DFT-r2SCAN gives HfPd4In3 (I4/mmm) a Hf 5d contribution to N(EF) in states per eV per Hf atom of 0.40, a Pd 4d contribution to N(EF) in states per eV per Pd atom of 0.13, an In 5s contribution to N(EF) in states per eV per In atom of 0.038 and an In 5p contribution to N(EF) in states per eV per In atom of 0.22. DFT-r2SCAN predicts that Y4MnZn (P-1) has an Y 4d contribution to N(EF) in states per eV per Y atom of 0.81, a Mn 3d contribution to N(EF) in states per eV per Mn atom of 0.53 and a Zn 3d contribution to N(EF) in states per eV per Zn atom of 0.009. DFT-r2SCAN predicts that LaIrCuAl5 (Imm2) has a La 5d contribution to N(EF) in states per eV per La atom of 0.51, a La 4f contribution to N(EF) in states per eV per La atom of 0.10, an Ir 5d contribution to N(EF) in states per eV per Ir atom of 0.33, a Cu 3d contribution to N(EF) in states per eV per Cu atom of 0.077 and an Al 3p contribution to N(EF) in states per eV per Al atom of 0.22. DFT-r2SCAN gives Sr3Zn4Sn2 (C2/m) a Sr 4d contribution to N(EF) in states per eV per Sr atom of 0.52, a Zn 3d contribution to N(EF) in states per eV per Zn atom of 0.005, a Sn 5s contribution to N(EF) in states per eV per Sn atom of 0.011 and a Sn 5p contribution to N(EF) in states per eV per Sn atom of 0.23. DFT-r2SCAN gives Y2HfAlN (P4/mmm) an Y 4d contribution to N(EF) in states per eV per Y atom of 0.76, a Hf 5d contribution to N(EF) in states per eV per Hf atom of 1.28, an Al 3p contribution to N(EF) in states per eV per Al atom of 0.12 and a N 2p contribution to N(EF) in states per eV per N atom of 0.084. DFT-r2SCAN gives Ti4CoSn (P4/mcc) a Ti 3d contribution to N(EF) in states per eV per Ti atom of 1.17, a Co 3d contribution to N(EF) in states per eV per Co atom of 0.68, a Sn 5s contribution to N(EF) in states per eV per Sn atom of 0.020 and a Sn 5p contribution to N(EF) in states per eV per Sn atom of 0.14. DFT-r2SCAN predicts that TaNb3V (C2/m) has a Ta 5d contribution to N(EF) in states per eV per Ta atom of 0.91, a Nb 4d contribution to N(EF) in states per eV per Nb atom of 0.92 and a V 3d contribution to N(EF) in states per eV per V atom of 0.87. DFT-r2SCAN gives Ni4Zn3Si (P4/mmm) a Ni 3d contribution to N(EF) in states per eV per Ni atom of 0.42, a Zn 3d contribution to N(EF) in states per eV per Zn atom of 0.009 and a Si 3p contribution to N(EF) in states per eV per Si atom of 0.22. r2SCAN+rVV10 predicts that BaSr2Al2Sb4 (C2/m) has a Ba 5d contribution to N(EF) in states per eV per Ba atom of 0.017, a Sr 4d contribution to N(EF) in states per eV per Sr atom of 0.029, an Al 3p contribution to N(EF) in states per eV per Al atom of 0.030, a Sb 5s contribution to N(EF) in states per eV per Sb atom of 0.005 and a Sb 5p contribution to N(EF) in states per eV per Sb atom of 0.055. r2SCAN+rVV10 predicts that Ba3SrNi2 (C2/m) has a Ba 5d contribution to N(EF) in states per eV per Ba atom of 0.63, a Sr 4d contribution to N(EF) in states per eV per Sr atom of 0.44 and a Ni 3d contribution to N(EF) in states per eV per Ni atom of 0.41. DFT-r2SCAN gives Mg2Pt2Sn (Immm) a Pt 5d contribution to N(EF) in states per eV per Pt atom of 0.24, a Sn 5s contribution to N(EF) in states per eV per Sn atom of 0.058 and a Sn 5p contribution to N(EF) in states per eV per Sn atom of 0.66. DFT-r2SCAN gives Sr3IrAu (C2/m) a Sr 4d contribution to N(EF) in states per eV per Sr atom of 0.53, an Ir 5d contribution to N(EF) in states per eV per Ir atom of 0.46 and an Au 5d contribution to N(EF) in states per eV per Au atom of 0.022. DFT-r2SCAN gives Mg2ZnIn3 (Cm) a Zn 3d contribution to N(EF) in states per eV per Zn atom of 0.008, an In 5s contribution to N(EF) in states per eV per In atom of 0.097 and an In 5p contribution to N(EF) in states per eV per In atom of 0.40. DFT-r2SCAN gives Mg2Pd2Sn (P4/mbm) a Pd 4d contribution to N(EF) in states per eV per Pd atom of 0.15, a Sn 5s contribution to N(EF) in states per eV per Sn atom of 0.067 and a Sn 5p contribution to N(EF) in states per eV per Sn atom of 0.59. DFT-r2SCAN predicts that Hf4Co (I4/m) has a Hf 5d contribution to N(EF) in states per eV per Hf atom of 0.98 and a Co 3d contribution to N(EF) in states per eV per Co atom of 0.34. DFT-r2SCAN predicts that YbNi2Ge2 (I4/mmm) has an Yb 5d contribution to N(EF) in states per eV per Yb atom of 0.49, an Yb 4f contribution to N(EF) in states per eV per Yb atom of 1.30, a Ni 3d contribution to N(EF) in states per eV per Ni atom of 0.77, a Ge 4s contribution to N(EF) in states per eV per Ge atom of 0.038 and a Ge 4p contribution to N(EF) in states per eV per Ge atom of 0.39. DFT-r2SCAN gives HfTiCoCu (F-43m) a Hf 5d contribution to N(EF) in states per eV per Hf atom of 0.46, a Ti 3d contribution to N(EF) in states per eV per Ti atom of 0.76, a Co 3d contribution to N(EF) in states per eV per Co atom of 0.16 and a Cu 3d contribution to N(EF) in states per eV per Cu atom of 0.097. r2SCAN+rVV10 gives ScGeTe3 (P21/m) a Sc 3d contribution to N(EF) in states per eV per Sc atom of 0.25, a Ge 4s contribution to N(EF) in states per eV per Ge atom of 0.21, a Ge 4p contribution to N(EF) in states per eV per Ge atom of 0.19, a Te 5s contribution to N(EF) in states per eV per Te atom of 0.009 and a Te 5p contribution to N(EF) in states per eV per Te atom of 0.37. DFT-r2SCAN gives Pd2Pt6In (P4_2/mnm) a Pd 4d contribution to N(EF) in states per eV per Pd atom of 0.92, a Pt 5d contribution to N(EF) in states per eV per Pt atom of 1.04, an In 5s contribution to N(EF) in states per eV per In atom of 0.075 and an In 5p contribution to N(EF) in states per eV per In atom of 0.14. DFT-r2SCAN gives SrLaB12 (P4/mmm) a Sr 4d contribution to N(EF) in states per eV per Sr atom of 0.10, a La 5d contribution to N(EF) in states per eV per La atom of 0.32, a La 4f contribution to N(EF) in states per eV per La atom of 0.097 and a B 2p contribution to N(EF) in states per eV per B atom of 0.043. DFT-r2SCAN gives TiPt5 (Cmmm) a Ti 3d contribution to N(EF) in states per eV per Ti atom of 0.48 and a Pt 5d contribution to N(EF) in states per eV per Pt atom of 0.75. DFT-r2SCAN gives Mg5Si3 (P4/ncc) a Si 3p contribution to N(EF) in states per eV per Si atom of 0.41. DFT-r2SCAN predicts that Ni2Pt8Au (C2/m) has a Ni 3d contribution to N(EF) in states per eV per Ni atom of 0.75, a Pt 5d contribution to N(EF) in states per eV per Pt atom of 0.83 and an Au 5d contribution to N(EF) in states per eV per Au atom of 0.24. DFT-r2SCAN gives Zr2Co3Sn (P6_3/mmc) a Zr 4d contribution to N(EF) in states per eV per Zr atom of 0.79, a Co 3d contribution to N(EF) in states per eV per Co atom of 0.34, a Sn 5s contribution to N(EF) in states per eV per Sn atom of 0.009 and a Sn 5p contribution to N(EF) in states per eV per Sn atom of 0.11.